Simulation summary

When a Si DB (O_3 back-bonds) with added Br near the SiO₂/Si(110) interface (4.3 Å into the amorphous SiO2 from interface 2) is calculated with r²SCAN (remark: one site in one model; the site was built around H, so may be tight; a lower structure may be missing; not checked against measurements), the energy of passivation with Br₂ molecules as the source or sink of atoms (EF midway between the Si VBM and CBM, negative if exothermic) is -2.65 eV and the energy of the passivation reaction consuming HBr and liberating 1/2 H₂, for a Fermi level in the middle of the Si gap (negative values exothermic) is -2.11 eV.